Mn2TiSb (Fm-3m, cubic) by AM05 (remark: doubtful) => near-Fermi-level density of states (DOS, window half-width ≈ 0.4 eV) 0.941 states/eV per atom, degree of spin polarisation around E_F -33.61 %, maximum atom-resolved spin moment 2.762 μB
Ga2PtNiMo12 (Fm-3, cubic) by DFT-PBEsol => near-Fermi-level density of states (DOS, window half-width ≈ 0.4 eV) 0.717 states/eV per atom, excess enthalpy over a mechanical mixture of Pm-3 Mo6PtGa and Pm-3 Mo6NiGa -0.896 meV/atom